[r2SCAN on HSE06 geometries] monoclinic HfO2 (P21/c), Ti on Hf's site, charge +1, spin 1/2, about C1 symmetry, nucleus: Ti with 7 O at 1.88 to 2.24 Å, part of the defect, 2.07 Å from the atom with the most spin: net spin on the atom (in its Voronoi cell) = -0.034 electrons
[RPBE ΔSCF on r2SCAN+rVV10 geometries] Ir(111)-(2×2)-O (θ = 1/4, fcc sites), C atom (in C6H5CoO; bonded to H, 2 C and Co; one of 5 alike) of reacted CoCp(CO)2 (split into C6H5CoO (on Ir) and CO (on Ir)), coverage 0.98 per nm² (remark: not checked against measurements; other products may be lower): core-level C 1s binding-energy shift (relative to C bonded to H, 2 C and Co in gaseous CoCp(CO)2, after adding the adsorbate-free surface's work function) = -1.18 eV
[HISS] substitutional F on the O site in amorphous Ga-Zn-O (Ga:Zn = 1:1), at an O site originally bonded to Ga at 1.83 Å, Ga at 1.88 Å, Zn at 1.99 Å (remark: a learned potential made the glass; not checked against measurements; one site in one model): reaction energy of filling the O vacancy (negative if favourable) (from ½F2, charge 0 when empty and +1 when filled, Fermi level at the conduction band minimum) = -3.99 eV, reaction energy of filling the O vacancy (negative if favourable) (from ½F2, charge +2 when empty and +1 when filled, Fermi level at the conduction band minimum) = -5.95 eV
[rev-vdW-DF2] layer of Br adatoms on the (111) surface of Mo, 1.2 nm² cell (remark: the surface itself rearranges): work function (12.5 per nm²) = 5.97 eV, mean Bader charge per adsorbate (12.5 per nm²) = -0.40 e
[r2SCAN+rVV10] wurtzite ZnO with Li on 8.33% of the cation sites and compensating vacancies on 4.17% of the O sites, stress-free, one quasi-random Zn44Li4O46 cell (remark: not checked against measurements): longitudinal sound speed along c at open circuit = 6.21 km/s
[r2SCAN+rVV10] Sn(NMe2)4 adsorbed on bare InP(110), coverage 0.68 per nm², intact (remark: partly dissociated, with a bond stretched by over 18%; at best metastable, as a reacted form is lower in r2SCAN+rVV10): net Bader charge on the adsorbate = -0.16 e, vacuum level shift on adsorption = -0.76 eV
[r2SCAN ΔSCF on r2SCAN+rVV10 geometries] bare, unpassivated (110) NiAl, N atom (bonded to 2 C and Si) of intact adsorbed SiH3(NiPr2), coverage 1.08 per nm² (remark: its lab check passed, but had no case like this; partly dissociated, with a bond stretched by over 18%): core-level N 1s binding energy (from the Fermi level, calibrated to one measured line) = 398.02 eV
[LAK on r2SCAN geometries] amorphous In-Ga-Zn oxide (In:Ga:Zn = 10:1:1), In atom (bonded to 6 O; 3.96 Å from the defect) at an O vacancy holding one H (charge +1; as H on metal; the missing O was bonded to 3 In; nearest metals In at 1.9 Å, In at 2.2 Å, In at 2.8 Å, In at 3.3 Å and In at 3.6 Å) (remark: such values missed their lab check, which had only other elements; a learned potential made the glass): quadrupole coupling C_Q of ¹¹⁵In = 162 MHz